DFT (PBEsol) run on polar orthorhombic (Pca21) HfO2 with Se on 1.56% of the anion sites, stress-free, Hf32O63Se cell (remark: not checked against measurements) finished: calculated band gap (counting any defect levels) = 3.18 eV
r²SCAN+rVV10 on rescaled PBEsol geometries run on Ru in #194, foreign W atom on the (0001) crystal face, A step (close-packed, square microfacet) of the unreconstructed stepped (01-19) surface, 10.5 Å mean terrace width, A/B steps alternating, 1 W every 8.1 Å along the step (remark: this method missed its lab check) finished: binding energy to the step (from its best terrace site to its best step site, positive if it gathers at steps) = 0.27 eV, change in the step energy per length (on moving the W from the terrace to the step) = -33 meV/Å, log10 of the ratio of its best step site's occupancy to its best terrace site's (dilute Boltzmann estimate at 25 °C) = 4.5, log10 of the ratio of its best step site's occupancy to its best terrace site's (dilute Boltzmann estimate at 200 °C) = 2.9, log10 of the ratio of its best step site's occupancy to its best terrace site's (dilute Boltzmann estimate at 400 °C) = 2.0